Calculated properties

When Mn_{Nb} in cubic NbNiSi [F-43m, No. 216] (1 out of 8) is calculated with r2SCAN (remark: doubtful), the mean density of states in a window of roughly ±0.4 eV centred on EF is 0.579 states/eV per atom and the near-EF spin polarization is 8.95 %.

We ran r2SCAN on P_{Se} in rhombohedral Sn3PtS7Se [R3m, No. 160] (1 out of 4) and found that its calculated largest eigenvalue gap in the neighborhood of the Fermi level is 0.566 eV and its calculated highest occupied to lowest unoccupied eigenvalue gap is 0.566 eV.